First-principles data

transition-state theory on r2SCAN+rVV10 gives the reaction O-H* + MoCl5 → O-MoCl4* + HCl at a full inhibitor layer of butyl(dimethylamino)dimethylsilane (bound by SiMe2(nBu)(NMe2) + H* → SiC6H15* + C2H7N; 2.1 per nm²) on amorphous SiO2 with 4.1 OH/nm² (in-plane cell area 1.45 nm², pressure of the gas 10 Pa) (remark: not checked against measurements; from a constrained structure, not a true saddle; one patch of a glass that a learned potential made; the slab has a lower form; with estimated vibrations) a log10(net TOF / s⁻¹) at 250 °C, without competing reactions of -5.6, a log10(net TOF / s⁻¹) at 400 °C, without competing reactions of -4.5 and a log10(net TOF / s⁻¹) at 550 °C, without competing reactions of -3.7. transition-state theory on rev-vdW-DF2//r2SCAN+rVV10 predicts that the reaction Ru(PhEt)(Et-chd) → Ru(PhEt)* + Et-chd* (Ru(PhEt)(Et-chd) = (1-ethyl-1,4-cyclohexadiene)(ethylbenzene)ruthenium) at a full inhibitor layer of ethanol (bound by EtOH → C2H5O* + ½ H2; 6.7 per nm²), less one molecule per cell, on bare TiN(100) (1.78 nm² cell, gas at 10 Pa) (remark: not checked against measurements; from a constrained structure, not a true saddle; its electronic state is in doubt; the final products' energy is unknown; with estimated vibrations) has a log10(net TOF / s⁻¹) at 150 °C, without competing reactions of -63.1, a log10(net TOF / s⁻¹) at 250 °C, without competing reactions of -51.3 and a log10(net TOF / s⁻¹) at 350 °C, without competing reactions of -43.2. transition-state theory on optB88-vdW//r2SCAN+rVV10 gives the reaction [C4H4N]* + MoCl5 → Cl* + [C4H4N]MoCl4 at a full inhibitor layer of pyrrole (bound by pyrrole + OH* → C4H4N* + H2O; 2.7 per nm²) on amorphous Al2O3 with 7.2 OH/nm² (in-plane cell area 1.11 nm², pressure of the gas 10 Pa) (remark: not checked against measurements; from a constrained structure, not a true saddle; one patch of a glass that a learned potential made; the slab has a lower form; with estimated vibrations) a log10(net TOF / s⁻¹) at 250 °C, without competing reactions of -5.6, a log10(net TOF / s⁻¹) at 400 °C, without competing reactions of -4.9 and a log10(net TOF / s⁻¹) at 550 °C, without competing reactions of -4.4. transition-state theory on optB88-vdW//r2SCAN+rVV10 gives the reaction Mo(CO)6 → Mo(CO)5* + CO* at a full inhibitor layer of benzaldehyde (bound by benzaldehyde → C7H5O* + ½ H2; 2.0 per nm²), less one molecule per cell, on clean W(110) surface (in-plane cell area 1.48 nm², pressure of the gas 10 Pa) (remark: not checked against measurements; from a constrained structure, not a true saddle; with estimated vibrations) a log10(net TOF / s⁻¹) at 150 °C, without competing reactions of 4.2, a log10(net TOF / s⁻¹) at 250 °C, without competing reactions of 4.0 and a log10(net TOF / s⁻¹) at 350 °C, without competing reactions of 3.7. transition-state theory on optB88-vdW//r2SCAN+rVV10 gives the reaction [C2H2N3]H* + HfCl4 → [C2H2N3]HfCl3* + HCl at a full inhibitor layer of 1,2,4-triazole (bound by triazole → C2H3N3*; 3.8 per nm²) on bare Ru(0001) (1.57 nm² cell, gas at 10 Pa) (remark: not checked against measurements; from a constrained structure, not a true saddle; the true top may be higher; with estimated vibrations) a log10(net TOF / s⁻¹) at 150 °C, without competing reactions of -6.5, a log10(net TOF / s⁻¹) at 250 °C, without competing reactions of -2.7 and a log10(net TOF / s⁻¹) at 350 °C, without competing reactions of -0.2. transition-state theory on HSE06-D3(BJ)//r2SCAN+rVV10 predicts that the reaction O-H* + Ru(acac)2(CO)2 → O-Ru(acac)(CO)2* + Hacac (Ru(acac)2(CO)2 = bis(acetylacetonato)dicarbonylruthenium) on β-Si3N4(0001) with 6.0 OH and 6.0 NH per nm² (1.50 nm² cell, gas at 10 Pa) (remark: r2SCAN+rVV10 missed its lab check on sticking probabilities; the saddle may be that of another motion; the slab has a lower form) has a log10(net TOF / s⁻¹) at 150 °C, without competing reactions of -4.8, a log10(net TOF / s⁻¹) at 250 °C, without competing reactions of -4.3, a log10(net TOF / s⁻¹) at 350 °C, without competing reactions of -4.0 and a log10(net TOF / s⁻¹) at 450 °C, without competing reactions of -3.8. transition-state theory on optB88-vdW//r2SCAN+rVV10 predicts that the reaction [CHO2]* + HfCp(NMe2)3 → NMe2* + [CHO2]Hf(C5H5)(NMe2)2* (HfCp(NMe2)3 = (cyclopentadienyl)tris(dimethylamido)hafnium) at a full inhibitor layer of HCOOH (bound by HCOOH → CHO2* + ½ H2; 6.7 per nm²) on clean Cu(111) surface (in-plane cell area 1.48 nm², pressure of the gas 10 Pa) (remark: not checked against measurements; a lower path may exist; a surface atom is drawn up, over an unknown barrier; an unconfirmed saddle; the product can fall back, so it assumes a further step that takes 1 s; with estimated vibrations) has a log10(net TOF / s⁻¹) at 150 °C, without competing reactions of -9.2, a log10(net TOF / s⁻¹) at 250 °C, without competing reactions of -10.4 and a log10(net TOF / s⁻¹) at 350 °C, without competing reactions of -11.2. transition-state theory on ωB97M-V//r2SCAN+rVV10 gives the reaction O-[C5H13O2Si]* + Hf(OtBu)4 → O-Hf(OtBu)3* + [C5H13O2Si]OtBu* (Hf(OtBu)4 = tetrakis(tert-butoxo)hafnium) at a full inhibitor layer of trimethoxy(propyl)silane (bound by Si(nPr)(OMe)3 + H* → SiC5H13O2* + CH4O; 2.5 per nm²), less one molecule per cell, on amorphous HfO2 with 6.7 OH/nm² (in-plane cell area 1.19 nm², pressure of the gas 10 Pa) (remark: not checked against measurements; an unconfirmed saddle; crowded by its periodic images; one patch of a glass that a learned potential made; the product can fall back, so it assumes a further step that takes 1 s; with estimated vibrations) a log10(net TOF / s⁻¹) at 150 °C, without competing reactions of -19.8, a log10(net TOF / s⁻¹) at 250 °C, without competing reactions of -20.1 and a log10(net TOF / s⁻¹) at 350 °C, without competing reactions of -20.3. transition-state theory on optB88-vdW//r2SCAN+rVV10 predicts that the reaction MoOCl4* + H2 → MoHCl4(OH)* on amorphous Ta2O5 substrate (OH coverage 4.7 nm⁻²) bearing the MoCl4* and Cl* fragments of MoCl5 in a relaxed configuration where Mo has pulled one O off the surface (in-plane cell area 1.27 nm², pressure of the gas 10 Pa) (remark: not checked against measurements; a higher saddle may lie on the way; one patch of a glass that a learned potential made; the precursor's own reaction is doubtful; the product can fall back, so it assumes a further step that takes 1 s; the reference surface relaxed to a lower form; the slab has a lower form; with estimated vibrations) has a log10(net TOF / s⁻¹) at 150 °C, without competing reactions of -23.3, a log10(net TOF / s⁻¹) at 250 °C, without competing reactions of -21.1, a log10(net TOF / s⁻¹) at 350 °C, without competing reactions of -19.6 and a log10(net TOF / s⁻¹) at 450 °C, without competing reactions of -18.5. transition-state theory on r2SCAN+rVV10 predicts that the reaction N-H* + Hf(OiPr)4 → N-Hf(OiPr)3* + iPrOH (Hf(OiPr)4 = tetraisopropoxohafnium) on AlN(0001) with three NH2 and one NH3 per four surface Al atoms (in-plane cell area 1.00 nm², pressure of the gas 10 Pa) (remark: this method missed its lab check on sticking probabilities; a lower path may exist; crowded by its periodic images; the polar slab has an unscreened field) has a log10(net TOF / s⁻¹) at 150 °C, without competing reactions of -0.5, a log10(net TOF / s⁻¹) at 250 °C, without competing reactions of -1.5, a log10(net TOF / s⁻¹) at 350 °C, without competing reactions of -2.2 and a log10(net TOF / s⁻¹) at 450 °C, without competing reactions of -2.6. transition-state theory on rev-vdW-DF2//r2SCAN+rVV10 gives the reaction Si-H* + MoO2Cl2 → Si-MoO2Cl* + HCl at a full inhibitor layer of butylphosphonic acid (bound by BuPO3H2 + H* → PC4H10O3* + H2; 5.1 per nm²), less one molecule per cell, on H-passivated Si(100)-2×1 with each dimer atom bonded to one H (in-plane cell area 1.18 nm², pressure of the gas 10 Pa) (remark: not checked against measurements; a higher saddle may lie on the way; from a constrained structure, not a true saddle; the separated products may be too high; the true top may be higher; with estimated vibrations) a log10(net TOF / s⁻¹) at 250 °C, without competing reactions of -21.2, a log10(net TOF / s⁻¹) at 400 °C, without competing reactions of -16.3 and a log10(net TOF / s⁻¹) at 550 °C, without competing reactions of -13.2. transition-state theory on optB88-vdW//r2SCAN+rVV10 gives the reaction [C2H3O2]* + Hf(NMe2)4 → NMe2* + [C2H3O2]Hf(NMe2)3* (Hf(NMe2)4 = tetrakis(dimethylamido)hafnium) at a full inhibitor layer of acetic acid (bound by AcOH + OH* → C2H3O2* + H2O; 4.1 per nm²), less one molecule per cell, on amorphous TiO2 with 4.1 OH/nm² (in-plane cell area 1.46 nm², pressure of the gas 10 Pa) (remark: not checked against measurements; one patch of a glass that a learned potential made; other bonds change too; the product can fall back, so it assumes a further step that takes 1 s; with estimated vibrations) a log10(net TOF / s⁻¹) at 150 °C, without competing reactions of -1.7, a log10(net TOF / s⁻¹) at 250 °C, without competing reactions of -5.0 and a log10(net TOF / s⁻¹) at 350 °C, without competing reactions of -7.3. transition-state theory on r2SCAN+rVV10 gives the reaction O-H* + Ru(tmm)(CO)3 → O-Ru(CO)3(tmm·H)* (Ru(tmm)(CO)3 = tricarbonyl(trimethylenemethane)ruthenium) on amorphous WO3 with an OH density of 4.1 nm⁻², as a model of native W oxide (in-plane cell area 1.46 nm², pressure of the gas 10 Pa) (remark: this method missed its lab check on sticking probabilities; one patch of a glass that a learned potential made; the product can fall back, so it assumes a further step that takes 1 s) a log10(net TOF / s⁻¹) at 150 °C, without competing reactions of -3.1, a log10(net TOF / s⁻¹) at 250 °C, without competing reactions of -4.4, a log10(net TOF / s⁻¹) at 350 °C, without competing reactions of -5.9 and a log10(net TOF / s⁻¹) at 450 °C, without competing reactions of -7.0.